First-principles data

Crystal, System, Method, Remark, Reactive adsorption energy from the gas (negative if exothermic) [eV]
butanal adsorbed on α-cristobalite SiO2(101) with 2.4 OSiMe3 and 2.4 OH per nm², "coverage 0.61 per nm², reacted: C5H11O (with CH3 from the surface, on Si)", RPBE-D3//r2SCAN+rVV10, not checked against measurements; one of several forms of this termination; other products may be lower, -1.59
N2O adsorbed on bare Cu(111), "coverage 1.14 per nm², reacted: split into N2 (on Cu) and O (on Cu), 1 N-O bond opened", vdW-DF2, the same calculation in r2SCAN+rVV10 missed its lab check; other products may be lower, -2.57
SiH2Cl2* on bixbyite In2O3(111) fluorinated with 3.4 bridging F per nm², "coverage 0.56 per nm², reacted: split into SiH2Cl (on O) and Cl (on In), 1 Si-Cl bond opened", RPBE-D3//r2SCAN+rVV10, not checked against measurements; other products may be lower, -1.30
"hexafluoroacetylacetone (enol) adsorbed on Si0.5Ge0.5(100), with OH on each dimer's Si and H on its Ge, on alternate sides of the row", "coverage 0.82 per nm², reacted: 1 of its O on 1 Si, 1 of its C on 1 Ge, inserted into a surface bond, and in the surface 1 Ge-Si bond opened", RPBE-D3//r2SCAN+rVV10, not checked against measurements; one random arrangement of the alloy; other products may be lower, -0.73
adsorbed MoOCl4 on amorphous HfO2 at an OH coverage of 6.7 groups per nm², "coverage 0.84 per nm², reacted: split into MoOCl3 (on O) and Cl (on Hf), 1 Mo-Cl bond opened", HSE06-D3//r2SCAN+rVV10, "not checked against measurements; one small patch, and a learned potential made the glass; other products may be lower", -2.32
H2O2 adsorbed on F-terminated Si(100)-(2×1) with one F per dimer atom, "coverage 0.85 per nm², reacted: split into 2 × OH (on Si), 1 O-O bond opened", HSE06-D3//r2SCAN+rVV10, not checked against measurements; other products may be lower, -5.77
"SiH2Cl2 on the 2×1 Ge(100) surface, each dimer half OH- and half H-terminated, with the OH ends all on one side of the row", "coverage 0.78 per nm², reacted: split into SiOH2Cl2 (with OH from the surface, unbound) and H (on Ge), 1 Si-H bond opened", rev-vdW-DF2//r2SCAN+rVV10, not checked against measurements; other products may be lower, -1.46
ZnMe2 adsorbed on bare Co(0001), "coverage 1.19 per nm², reacted: split into ZnCH3 (on Co) and CH3 (on Co), 1 Zn-C bond opened", r2SCAN+rVV10, this method missed its lab check; other products may be lower, -2.14
Sn(NMe2)4 adsorbed on bare Ru(0001), "coverage 0.99 per nm², reacted: split into SnC6H18N3 (on Ru) and C2H6N (on Ru), 1 Sn-N bond opened", rev-vdW-DF2, the same calculation in r2SCAN+rVV10 missed its lab check; other products may be lower, -4.94
B2H6 adsorbed on the hydroxylated monoclinic ZrO2 (-111) surface (4.5 bridging OH/nm²), "coverage 0.75 per nm², reacted: 1 of its B on 1 O, 1 of its H on 1 Zr, 1 of its B on 1 Zr, rearranged, and in the adsorbate 1 B-H bond opened, and in the surface 1 Zr-O bond opened and 1 Zr-O bond formed", ωB97M-V//r2SCAN+rVV10, not checked against measurements; other products may be lower, -1.31
AlMe3 adsorbed on bare β-Ga2O3(010), "coverage 0.73 per nm², reacted: split into AlC2H6 (on Ga and O) and CH3 (on Ga), 1 Al-C bond opened", RPBE-D3//r2SCAN+rVV10, "not checked against measurements; counts from the monomer, though the vapour can be largely dimers; the surface is metastable, as it has a lower form; other products may be lower", -4.09
PhSH adsorbed on bare W(110), "coverage 0.88 per nm², reacted: split into C6H5S (on W) and H (on W), 1 S-H bond opened", rev-vdW-DF2, the same calculation in r2SCAN+rVV10 missed its lab check; other products may be lower, -5.24